When a free-standing slab model of the anatase (I41/amd) TiO₂ (101) surface containing 6 cation layers (2×1 cell with bare faces: 1 Ge substituted for Ti, 39 Å² cell, dopant layer = 2nd cation layer from the surface) is calculated with r2SCAN on r2SCAN+rVV10 geometries (remark: not checked against measurements), the solution energy (taking up rutile GeO2 and giving off rutile TiO2) is 0.323 eV per Ge and the change on doping in the vacuum-level step (face near the dopants minus far face) is -0.02 eV.

We ran PBEsol on r2SCAN+rVV10 geometries on a t-ZrO₂ (101) slab in vacuum (P42/nmc, 6 cation layers) (indexed on a 3.6 × 3.6 × 5.2 Å cell, with 2 H2O taken up on each face, doped with 1 Ge for Zr per 45 Å² cell, dopants in the second cation layer) (remark: not checked against measurements) and found that its solution energy (taking up rutile GeO2 and giving off monoclinic ZrO2) is -0.202 eV per Ge.

When free-standing SnO₂ in the rutile structure (P42/mnm, (110) slab, thickness = 6 cation layers) (2×1 cell with bare faces: 1 Ge substituted for Sn, 43 Å² cell, dopants in the central layers) is calculated with r2SCAN on r2SCAN+rVV10 geometries (remark: not checked against measurements), the solution energy (taking up rutile GeO2 and giving off rutile SnO2) is 0.529 eV per Ge and the magnitude of the change on doping in the vacuum-level step is 0.08 eV.